B2GP-PLYP-D3(BJ)//ωB97X-D3(BJ) run on gas-phase dissociative electron attachment e⁻ + SiMe2I → SiMe2⁻ + I (remark: not checked against measurements) finished: thermochemical threshold energy at 0 K = 2.01 eV
LAK on r²SCAN geometries run on amorphous In-Zn oxide (In:Zn = 1:1), In atom (bonded to 5 O at 2.05 to 2.34 Å), defect-free, quenched sample 1 (remark: such values missed their lab check, which had only other elements; a learned potential made the glass) finished: quadrupole coupling C_Q of ¹¹⁵In = -283 MHz
r2SCAN run on amorphous In-Ga-Zn-O (In:Ga:Zn = 2:3:1), Ga atom (bonded to 4 O; 3.13 Å from the defect) at an O vacancy holding one H (charge +1; as H on metal; the missing O was bonded to 1 In and 2 Ga; nearest metals Ga at 1.7 Å, In at 2.0 Å, Ga at 2.8 Å, Ga at 2.9 Å and Ga at 3.3 Å) (remark: not checked against measurements; a learned potential made the glass; without the cell's charged background, about 0.2 eV higher per unit of positive charge; with the core hole its sign may differ) finished: initial-state Ga 1s binding-energy shift (relative to its element's mean in the defect-free film) = 0.34 eV, initial-state Ga 1s binding-energy shift (relative to the same atom without the defect) = 0.05 eV
scalar-relativistic r²SCAN run on H–Au pair (neutral atoms, isolated), lowest-energy electronic state found finished: highest occupied orbital energy (1.3 Å apart) = -6.70 eV
rev-vdW-DF2//r²SCAN+rVV10 run on Ru(0001) with a terrace Cl coverage of 1.0 nm⁻², etch step *RuOCl2 + *Cl → RuOCl3(g) (the Ru is an adatom, and takes Cl from the terrace), cell area 1.01 nm² (remark: not checked against measurements) finished: reaction energy (to the adsorbed product in its lowest form found) = 0.21 eV
HISS + transition-state theory with r²SCAN prefactors run on interstitial H in amorphous InGaZnO4 (cooled at 270 K/ps), 168-atom sample no. 2 (remark: a learned potential made the glass; the activation energy is too high, to judge by measurements) finished: log10 of the defect's diffusivity in cm²/s (charge +1, at 100 °C) = -19.5, log10 of the defect's diffusivity in cm²/s (charge +1, at 200 °C) = -15.8, log10 of the defect's diffusivity in cm²/s (charge +1, at 300 °C) = -13.4, log10 of the defect's diffusivity in cm²/s (charge +1, at 400 °C) = -11.7
r²SCAN+rVV10 run on (110)-oriented W with a (2×1) superstructure of O in threefold hollows (one O per two surface W atoms), HfCl4 adsorbed, supercell area of 1.13 nm² finished: change in the cell's dipole moment on adsorption (positive if its positive end points outward) = -0.35 e Å, change in work function on adsorption = 0.54 eV, zero-point correction to the adsorption energy = 0.03 eV, harmonic entropy of adsorption (250 °C, 1 bar) = -178 J/(mol K)
transition-state theory with Eckart tunneling on PBE0-D3(BJ)//ωB97X-D3(BJ) run on gas-phase reaction HCl + Si(NH2)(OSiH3)3 → NH3 + SiCl(OSiH3)3, second reactant: a molecular model of an amino group on oxide; surface modeled: silicon oxynitride (remark: not checked against measurements; overstated, as the saddle lies below the reactants) finished: log10 of the rate constant in cm³ molecule⁻¹ s⁻¹ (100 °C, high-pressure limit) = -15.2, log10 of the rate constant in cm³ molecule⁻¹ s⁻¹ (200 °C, high-pressure limit) = -15.1, log10 of the rate constant in cm³ molecule⁻¹ s⁻¹ (300 °C, high-pressure limit) = -15.0, log10 of the rate constant in cm³ molecule⁻¹ s⁻¹ (400 °C, high-pressure limit) = -14.9
rev-vdW-DF2 run on the reaction SiI3OC(CH3)(CHC(CH3)(O))* → acac* + SiI3* on Ru/Si-terminated CsCl-type RuSi(110), acac: acetylacetonate (remark: not checked against measurements; a lower, chelated state may have been missed) finished: reaction energy (each species adsorbed separately) = -1.11 eV
LDA run on wurtzite AlN with Zn on 4.17% of the cation sites and Ta on 2.08% of the cation sites, stress-free, one quasi-random Al45Zn2TaN48 cell, lowest unconstrained path found for polarization reversal in 48 formula units (remark: not checked against measurements) finished: switching barrier = 91.3 meV per formula unit
HSEsol run on hafnium(IV) silicate (HfSiO4) in I41/amd, #141, Sn_{Hf} defect, energetically preferred configuration in each charge state (remark: not checked against measurements) finished: transition level above valence band (+1/0) = 0.01 eV, pressure coefficient of the transition level's height above the valence band (+1/0) = -7 meV/GPa, pressure coefficient of the transition level's depth below the conduction band (+1/0) = 29 meV/GPa
LC-ωPBE-D3(BJ)/SMD//B3LYP-D4 with no outer waters run on reaction [Ru(H2O)6]³⁺ + C2H3N3 ⇌ [Ru(C2H3N3)(H2O)5]³⁺ + H2O in aqueous solution, ligand, in any protonation state: 1,2,4-triazole (remark: the same calculation in ωB97M-V/SMD missed its lab check; the method's mean absolute error on like measurements is 8.8 log units) finished: log10 of the binding constant at 25 °C = 10.3
scalar-relativistic r²SCAN run on an isolated pair of neutral Na and Ru atoms, lowest electronic state found finished: energy of the next electron configuration found above the lowest (2 Å apart) = 0.26 eV, energy of the next electron configuration found above the lowest (2.2 Å apart) = 0.17 eV, energy of the next electron configuration found above the lowest (2.4 Å apart) = 0.09 eV
RPBE + transition-state theory with a kT/h prefactor run on a regular Si-O bond near the interface of SiO2 on the polar faces of GaN, 1.3 Å into the amorphous SiO2 from interface 1, the Ga face, (0001), of GaN against SiO2, total charge 0, reaction: Si-O + HF → Si-F + H-O (remark: one path at one site in one model; not checked against measurements) finished: log10 of the zero-point-corrected forward rate per second (at 125 °C) = -11.8, log10 of the zero-point-corrected forward rate per second (at 400 °C) = -1.5, log10 of the zero-point-corrected reverse rate per second (at 125 °C) = -13.8, log10 of the zero-point-corrected reverse rate per second (at 400 °C) = -2.7
HISS run on O vacancy in amorphous In–Ga–O with a cation ratio In:Ga of 1:1 (remark: a learned potential made the glass; not checked against measurements) finished: standard deviation over sites of the lowest single-hop barrier (charge +2, the vacancy moves) = 0.40 eV
transition-state theory on rev-vdW-DF2//r²SCAN+rVV10 run on H/Si(001)-(2×1) with one Ge atom at the nearest like surface site not directly bonded to the active site, reaction H* + H* → H2(g) (recombinative desorption) at neighbouring atoms of two dimers in one row (Si-H and Si-H), surface supercell of 2.36 nm² (remark: r2SCAN+rVV10 missed its lab check on barriers) finished: log10 of the rate constant of crossing the barrier in s⁻¹ (400 °C) = -1.2, log10 of the rate constant of crossing the barrier in s⁻¹ (600 °C) = 2.3, log10 of the rate constant of crossing the barrier in s⁻¹ (800 °C) = 4.5, log10 of the rate constant of crossing the barrier in s⁻¹ (1000 °C) = 6.1
rev-vdW-DF2//r²SCAN+rVV10 run on amorphous Si3N4 with 4.3 NH2 and 4.3 NH per nm², reaction [C6H4N3]* + HfCl4 → Cl* + [C6H4N3]HfCl3 at a full inhibitor layer of benzotriazole (bound by benzotriazole + NH2* → C6H4N3* + NH3; 3.4 per nm²), less one molecule per cell,, 1.16 nm² cell (remark: not checked against measurements; its edge-sharing tetrahedra may be unusually reactive; one patch of a glass that a learned potential made; the slab has a lower form) finished: reaction energy (from the separated reactants to the adsorbed products) = -0.74 eV, reaction energy (from the separated reactants to the separated products) = 0.26 eV
r²SCAN+rVV10 run on wurtzite ZnO containing 25 at.% magnesium relative to total cations, stress-free, Zn36Mg12O48 SQS supercell, one configuration (remark: this method missed its lab check) finished: optical permittivity perpendicular to c = 3.80, optical permittivity along c = 3.88
rev-vdW-DF2 run on the reaction ZnCl* → Zn* + Cl* on Ir(111) (remark: this method missed its lab check) finished: activation barrier from the adsorbed reactant = 0.47 eV
PBE0-D3(BJ)//ωB97X-D3(BJ) run on the gas-phase ion-pair formation e⁻ + Si(iBu)F3 → SiF3⁻ + iBu⁺ (rearranged) + e⁻ (remark: not checked against measurements) finished: thermochemical threshold energy at 0 K = 8.20 eV
r²SCAN+rVV10 run on monoclinic Hf0.5Zr0.5O2, space group P21/c, with In on 6.25% and Ta on 6.25% of cation sites, stress-free, Hf14Zr14In2Ta2O64 SQS supercell, one configuration (remark: not checked against measurements) finished: energy relative to the polar Pca21 phase = -32.2 meV per formula unit
rev-vdW-DF2 run on the transition state for diffusion of O into the Si-terminated tetragonal WSi2(112) surface, the most weakly bound atom of an adsorbed layer of 9.7 O atoms/nm² (8 per cell), with the others left on the surface, between its most stable site on the surface and that up to 2.15 Å deep (remark: the layer reconstructs the surface, and other reconstructions may be lower) finished: largest displacement of a host atom (in the cell, from all its O atoms together) = 1.45 Å, strain energy of the host lattice (in the cell, from all its O atoms together) = 5.12 eV
r²SCAN-D4//ωB97X-D3(BJ) run on gas-phase oxidative addition of H2 to Ni(PF3)3 to form NiH2(PF3)3 (remark: the same calculation in ωB97M-V missed its lab check on transition metals' reaction enthalpies; a species has a lower, rearranged form) finished: reaction enthalpy at 298 K = -22.1 kJ/mol
r2SCAN run on S-phase Al2CuMg (remark: not checked against measurements) finished: squared Drude plasma energy (along a) = 47.5 eV², squared Drude plasma energy (along b) = 30.7 eV², squared Drude plasma energy (along c) = 50.5 eV²
ωB97M-V//PBE0-D3(BJ) run on gas-phase reaction MoO → Mo + O (remark: not checked against measurements) finished: bond dissociation enthalpy at 298 K = 499.1 kJ/mol, Gibbs energy of reaction at 298 K and 1 bar = 469 kJ/mol, Gibbs energy of reaction at 500 K and 1 bar = 449 kJ/mol, Gibbs energy of reaction at 700 K and 1 bar = 428 kJ/mol
ωB97M-V/C-PCM//B3LYP-D4 run on cleavage of the Ga–Sb bond by HF in water for the GaCl2(H2O)-SbH2 cluster model of GaSb, plus 3 explicit H2O, etchant conc. 1 M, route beginning with attachment of the incoming group to the metal (remark: this method missed its lab check; includes the metal's uptake of water; the metal may hold too few waters) finished: Gibbs energy of the product complex relative to the separated reactants (25 °C) = -1.4 kJ/mol
RPBE//rev-vdW-DF2 run on cyclo[CCHCHCHCH]* + O* → cyclo[CCCHCHCH]* + OH* on Mo(111) (remark: not checked against measurements) finished: reaction energy (each species adsorbed separately) = -0.13 eV
ωB97M-V//ωB97X-D3(BJ) run on gas-phase dissociative electron attachment e⁻ + TaEtCl4 → TaCl4⁻ + C2H5 (remark: not checked against measurements; a ground state's spin is unsure) finished: thermochemical threshold energy at 0 K = 0.24 eV
r2SCAN run on amorphous In-Ga-Zn-O (In:Ga:Zn = 5:1:6), In atom (bonded to 6 O; to 5 O without the defect; 3.46 Å from the defect) at interstitial H (charge -1; as a hydroxyl; nearest metals Zn at 2.4 Å, Zn at 2.5 Å, Zn at 2.5 Å, Ga at 2.7 Å and In at 2.8 Å) (remark: not checked against measurements; a learned potential made the glass; it may ionize in a larger cell; metals trap two of the electrons, and in HSE06 such forms are almost never as stable as charge +1; includes a lasting rearrangement of the glass; without the cell's charged background, about 0.2 eV higher per unit of positive charge; with the core hole its sign may differ) finished: initial-state In 1s binding-energy shift (relative to its element's mean in the defect-free film) = 0.36 eV, initial-state In 1s binding-energy shift (relative to the same atom without the defect) = 0.26 eV
scalar-relativistic r²SCAN run on Mg–Ti pair (neutral atoms, isolated), head-on impact, CM-frame energies, lowest electronic state obtained (remark: not checked against measurements) finished: distance of closest approach (at 300 eV) = 0.628 Å, distance of closest approach (at 1000 eV) = 0.4194 Å, distance of closest approach (at 3000 eV) = 0.2638 Å
one-shot HSE06 on r²SCAN+rVV10 orbitals and geometries run on freestanding Hf0.5Zr0.5O2 membrane with (111) faces and 5 cation layers, derived from the monoclinic P21/c polymorph, alternately stacked Hf and Zr planes, 2 F replacing one O at a coverage of 1 substitution(s) per 49 Å² cell on each face (remark: not checked against measurements) finished: surface energy (mean of both faces, relative to the crystal and free HF and H2O at 0 K) = 0.58 J/m², energy relative to the bulk monoclinic (P21/c) phase and free HF and H2O at 0 K = 176.0 meV per cation, energy change from the bare film (per O replaced by 2 F, taking up HF and giving off H2O, negative if favorable) = -2.196 eV, change in ionisation energy from the bare film (from the bulk band edge, mean of both faces) = 0.69 eV
r2SCAN run on (Zn, Si)-codoped w-AlN with Zn on 16.7% and Si on 16.7% of cation sites, (0001) film, -3% biaxial strain, one Al32Zn8Si8N48 SQS (remark: the same calculation in r2SCAN+rVV10 missed its lab check) finished: optical permittivity perpendicular to c = 4.39, optical permittivity along c = 4.68